- Si, Al_Si–Au_Si, charge +1, spin 1/2, about Cs symmetry, nucleus: Au with 3 Si at 2.42 to 2.45 Å and 1 Al at 2.56 Å, part of the defect, 2.42 Å from the atom with the most spin: HSE06 hybrid DFT (remark: transition-metal guests' couplings missed their lab check) ¹⁹⁷Au hyperfine A-tensor eigenvalue closest to zero -10.4 MHz, intermediate-magnitude principal value of the ¹⁹⁷Au hyperfine tensor -55.6 MHz, A(¹⁹⁷Au) principal value (largest in magnitude) -63.0 MHz, core-polarization part of the isotropic ¹⁹⁷Au hyperfine coupling -1.53 MHz
- monoclinic HfO2 (P21/c), Au on Hf's site, charge +2, spin 1/2, about C1 symmetry, nucleus: Au with 6 O at 1.96 to 2.07 Å, part of the defect, 2.86 Å from the atom with the most spin: HSE06 hybrid DFT (remark: transition-metal guests' couplings missed their lab check) ¹⁹⁷Au hyperfine A-tensor eigenvalue closest to zero -3.05 MHz, intermediate-magnitude principal value of the ¹⁹⁷Au hyperfine tensor -3.27 MHz, A(¹⁹⁷Au) principal value (largest in magnitude) -3.49 MHz, core-polarization part of the isotropic ¹⁹⁷Au hyperfine coupling -0.11 MHz